First-principles data

Cl-covered Si(001)-2×1 with rebonded SB steps, reaction SiH2(g) + Cl* → SiH2Cl* (insertion in a surface bond) at a surface Si atom that is rebonded to a step, 4.73 nm² cell
functional: RPBE//r²SCAN+rVV10
remark: not checked against measurements; a higher saddle may lie on the way
activation barrier (from the adsorbed state): 1.10 eV

amorphous SiO₂ slab terminated by 4.1 F per nm², reaction RuO4 → RuO4 (which only trades O with the surface, and is left with no bond to it), 1.45 nm² cell
functional: rev-vdW-DF2//r²SCAN+rVV10
remark: r2SCAN+rVV10 missed its lab check on barriers; one patch of a glass that a learned potential made; the slab has a lower form
activation barrier (from the adsorbed state): 2.28 eV
transition-state energy (relative to the separated reactants): 1.88 eV

hydroxylated monoclinic ZrO2(001), with 7.5 bridging OH per nm², reaction O-Hf(NEtMe)3* + H2O → O-Hf(NEtMe)2(OH)* + HNEtMe (co-reactant's ligand exchange; following O-H* + Hf(NEtMe)4 → O-Hf(NEtMe)3* + HNEtMe; the grafted Hf is bonded to two O and one OH of the surface), 1.07 nm² cell
functional: rev-vdW-DF2//r²SCAN+rVV10
remark: r2SCAN+rVV10 missed its lab check on barriers; a higher saddle may lie on the way; the barrier may be largely the molecule's release from another site
activation barrier (from the adsorbed state): 0.74 eV
transition-state energy (relative to the separated reactants): -0.08 eV
reverse barrier (from the adsorbed products): 1.11 eV

a-Si₃N₄ with 4.3 NH₂/nm² and 4.3 NH/nm², reaction [C2H3O2]* + Mo(NtBu)2(NMe2)2 → NMe2* + [C2H3O2]Mo(NtBu)2(NMe2) (Mo(NtBu)2(NMe2)2 = bis(tert-butylimido)bis(dimethylamido)molybdenum) at a full inhibitor layer of acetic acid (bound by AcOH + NH2* → C2H3O2* + NH3; 4.3 per nm²), 1.16 nm² cell
functional: ωB97M-V//r²SCAN+rVV10
remark: not checked against measurements; an unconfirmed saddle; crowded by its periodic images; its edge-sharing tetrahedra may be unusually reactive; one patch of a glass that a learned potential made; other bonds change too; the slab has a lower form
activation barrier (from the adsorbed state): 2.23 eV

amorphous HfO2 with 6.7 F per nm², etch step *HfF4 + *O + HF(g) + H2O(g) → *HfF4-F + *O-H + H2O(g) (HF splitting its H-F bond over HfF4 and O, with H2O as the proton's relay), at a site where one Hf atom starts bonded to O at 1.96, O at 2.03, O at 2.03, F at 2.16, F at 2.18, F at 2.25, F at 2.43 Å, 1.19 nm² cell
functional: HSE06-D3(BJ)//r²SCAN+rVV10
remark: not checked against measurements; a barrierless path may exist; a higher saddle may lie on the way; one patch of a glass that a learned potential made; one site of one small amorphous model; the saddle covers only a later part of the step; the surface is metastable, as it has a lower form
activation barrier (from the adsorbed state): 0.23 eV
transition-state energy (relative to the separated reactants): -1.61 eV

Ta₃N₅ in non-crystalline form, reaction Ta-N + H2O → Ta-OH + H-N of one molecule with one Ta-N bond, at one 1.93 Å bond picked for a low transition state and for a low product, with the attacked Ta bonded to 6 N, and the leaving N to 2 Ta at an angle of 145° to the bond
functional: PBE0-D3(BJ) on r²SCAN+rVV10 geometries
remark: barely checked against measurements; a learned potential made the glass; other bonds change too; probably about 0.2 eV too low, to judge by coupled cluster on molecules; the search is unsure in glasses with a metal; next to no barrier is left with zero-point energy; the attacked bond doesn't fully break
activation barrier (from the molecule's lowest state beside the bond): 0.12 eV

bare CoSi2(111), ending in a Si-Co-Si trilayer, reaction MoO2Cl2 → MoO2Cl* + Cl*, 1.10 nm² cell
functional: rev-vdW-DF2//r²SCAN+rVV10
remark: r2SCAN+rVV10 missed its lab check on barriers; a higher saddle may lie on the way; other bonds change too; the adsorbed molecule has a nearly broken bond
activation barrier (from the adsorbed state): 0.22 eV

hydroxylated α-Al2O3(0001), with 15.3 bridging OH per nm², reaction O-H* + O-AlEt2* → (O)2AlEt* + C2H6 (later ligand exchange; following O-H* + AlEt3 → O-AlEt2* + C2H6; the grafted Al is bonded to one O and one OH of the surface), 1.37 nm² cell
functional: RPBE//r²SCAN+rVV10
remark: r2SCAN+rVV10 missed its lab check on barriers
activation barrier: 0.73 eV
reverse barrier (from the adsorbed products): 2.30 eV